amorphous indium gallium oxide with an atomic In:Ga ratio of 1:1, 13 O atoms (those within 4 Å of the defect) at an O vacancy (charge 0; the missing O was bonded to 2 In and 2 Ga; nearest metals Ga at 1.3 Å, In at 1.9 Å, In at 2.2 Å, Ga at 2.6 Å and Ga at 3.6 Å)
functional: DFT (r2SCAN)
remark: not checked against measurements; a learned potential made the glass
mean initial-state O 1s binding-energy shift (relative to the same atoms without the defect): -0.01 eV

amorphous phase of In-Ga-Zn-O with 2:1:2 cation stoichiometry, 14 O atoms (those within 4 Å of the defect) at an O vacancy holding one H (charge -1; as H on metal; the missing O was bonded to 1 In, 1 Ga and 1 Zn; nearest metals Ga at 1.5 Å, Zn at 1.9 Å, In at 2.0 Å, Zn at 3.4 Å and Zn at 3.7 Å)
functional: DFT (r2SCAN)
remark: not checked against measurements; a learned potential made the glass; it may ionize in a larger cell; metals trap two of the electrons, and in HSE06 such forms are almost never as stable as charge +1; without the cell's charged background, about 0.2 eV higher per unit of positive charge
mean initial-state O 1s binding-energy shift (relative to the same atoms without the defect): -0.02 eV

amorphous In-Ga-Zn oxide (In:Ga:Zn = 3:1:1), 11 O atoms (those within 4 Å of the defect) at an O vacancy (charge 0; the missing O was bonded to 2 In, 1 Ga and 1 Zn; nearest metals Ga at 1.4 Å, In at 2.0 Å, In at 2.2 Å, Zn at 2.6 Å and Ga at 3.2 Å)
functional: DFT (r2SCAN)
remark: not checked against measurements; a learned potential made the glass; it may ionize in a larger cell
mean initial-state O 1s binding-energy shift (relative to the same atoms without the defect): -0.05 eV

amorphous gallium zinc oxide with an atomic Ga:Zn ratio of 1:1, 11 O atoms (those within 4 Å of the defect) at interstitial H (charge -1; as H on metal; nearest metals Zn at 1.7 Å, Zn at 1.8 Å, Zn at 2.3 Å, Zn at 2.4 Å and Zn at 2.7 Å)
functional: DFT (r2SCAN)
remark: not checked against measurements; a learned potential made the glass; usually not the lowest form at this charge; includes a lasting rearrangement of the glass; without the cell's charged background, about 0.2 eV higher per unit of positive charge
mean initial-state O 1s binding-energy shift (relative to the same atoms without the defect): -0.11 eV

amorphous In-Zn oxide (In:Zn = 5:1), 13 non-hydroxyl O atoms (those within 4 Å of the defect) at interstitial H (charge -1; as a hydroxyl; nearest metals Zn at 2.5 Å, In at 2.6 Å, In at 2.6 Å, In at 2.7 Å and In at 3.1 Å)
functional: DFT (r2SCAN)
remark: not checked against measurements; a learned potential made the glass; it may ionize in a larger cell; metals trap two of the electrons, and in HSE06 such forms are almost never as stable as charge +1; includes a lasting rearrangement of the glass; without the cell's charged background, about 0.2 eV higher per unit of positive charge
mean initial-state O 1s binding-energy shift (relative to the same atoms without the defect): -0.09 eV

amorphous indium zinc oxide with an atomic In:Zn ratio of 1:1, 21 O atoms (those within 4 Å of the defect) at an O vacancy with one H 4.1 Å away (charge -1; as H on metal; the missing O was bonded to 2 In and 2 Zn; the metals nearest to the vacant site are Zn at 1.6 Å, In at 1.8 Å, In at 2.5 Å, In at 3.1 Å and Zn at 3.3 Å)
functional: DFT (r2SCAN)
remark: not checked against measurements; a learned potential made the glass; metals trap two of the electrons, and in HSE06 such forms are almost never as stable as charge +1; without the cell's charged background, about 0.2 eV higher per unit of positive charge
mean initial-state O 1s binding-energy shift (relative to the same atoms without the defect): -0.04 eV

amorphous phase of In-Ga-Zn-O with 1:1:4 cation stoichiometry, 13 non-hydroxyl O atoms (those within 4 Å of the defect) at interstitial H (charge +1; as a hydroxyl; nearest metals Zn at 2.4 Å, Zn at 2.5 Å, Zn at 2.5 Å, Zn at 2.7 Å and In at 3.2 Å)
functional: DFT (r2SCAN)
remark: not checked against measurements; a learned potential made the glass; without the cell's charged background, about 0.2 eV higher per unit of positive charge
mean initial-state O 1s binding-energy shift (relative to the same atoms without the defect): 0.14 eV

amorphous phase of In-Ga-Zn-O with 4:1:1 cation stoichiometry, 14 O atoms (those within 4 Å of the defect) at an O vacancy holding one H (charge -1; as H on metal; the missing O was bonded to 2 In, 1 Ga and 1 Zn; nearest metals In at 1.7 Å, Ga at 1.8 Å, Zn at 2.3 Å, In at 2.5 Å and Zn at 3.8 Å)
functional: DFT (r2SCAN)
remark: not checked against measurements; a learned potential made the glass; metals trap two of the electrons, and in HSE06 such forms are almost never as stable as charge +1; without the cell's charged background, about 0.2 eV higher per unit of positive charge
mean initial-state O 1s binding-energy shift (relative to the same atoms without the defect): 0.01 eV

amorphous gallium zinc oxide with an atomic Ga:Zn ratio of 2:1, 11 non-hydroxyl O atoms (those within 4 Å of the defect) at interstitial H (charge -1; as a hydroxyl; nearest metals Ga at 2.4 Å, Ga at 2.5 Å, Ga at 2.6 Å, Ga at 2.8 Å and Zn at 3.0 Å)
functional: DFT (r2SCAN)
remark: not checked against measurements; a learned potential made the glass; metals trap two of the electrons; includes a lasting rearrangement of the glass; without the cell's charged background, about 0.2 eV higher per unit of positive charge
mean initial-state O 1s binding-energy shift (relative to the same atoms without the defect): -0.15 eV

amorphous indium gallium oxide with an atomic In:Ga ratio of 1:2, 14 non-hydroxyl O atoms (those within 4 Å of the defect) at interstitial H (charge +1; as a hydroxyl; nearest metals Ga at 2.3 Å, In at 2.7 Å, Ga at 3.1 Å, In at 3.3 Å and Ga at 3.3 Å)
functional: DFT (r2SCAN)
remark: not checked against measurements; a learned potential made the glass; without the cell's charged background, about 0.2 eV higher per unit of positive charge
mean initial-state O 1s binding-energy shift (relative to the same atoms without the defect): 0.14 eV

amorphous indium zinc oxide with an atomic In:Zn ratio of 1:3, 15 O atoms (those within 4 Å of the defect) at an O vacancy with one H 3.0 Å away (charge -1; as H on metal; the missing O was bonded to 1 In and 3 Zn; the metals nearest to the vacant site are Zn at 1.4 Å, Zn at 1.5 Å, In at 2.1 Å, Zn at 2.5 Å and Zn at 3.2 Å)
functional: DFT (r2SCAN)
remark: not checked against measurements; a learned potential made the glass; it may ionize in a larger cell; metals trap two of the electrons, and in HSE06 such forms are almost never as stable as charge +1; without the cell's charged background, about 0.2 eV higher per unit of positive charge
mean initial-state O 1s binding-energy shift (relative to the same atoms without the defect): -0.17 eV

amorphous indium gallium oxide with an atomic In:Ga ratio of 2:1, 13 non-hydroxyl O atoms (those within 4 Å of the defect) at interstitial H (charge +1; as a hydroxyl; nearest metals In at 2.3 Å, In at 2.5 Å, In at 2.8 Å, In at 2.8 Å and In at 2.8 Å)
functional: DFT (r2SCAN)
remark: not checked against measurements; a learned potential made the glass; without the cell's charged background, about 0.2 eV higher per unit of positive charge
mean initial-state O 1s binding-energy shift (relative to the same atoms without the defect): -0.03 eV